{"compound": "Mn2CoAl2B2", "space_group": "Cmmm", "method": "PBEsol", "remark": "without LO-TO splitting", "highest zone-center phonon [cm⁻¹]": 916}